{"formula": "tetragonal CrCo₂CuN", "sg": "P4/mmm, tetragonal", "xc": "PBEsol+DMFT", "largest long-lived d-shell local moment in the paramagnetic state [μ_B]": 1.872, "highest instantaneous on-site magnetic moment of the d electrons [μ_B]": 2.664, "effective mass enhancement": 2.853}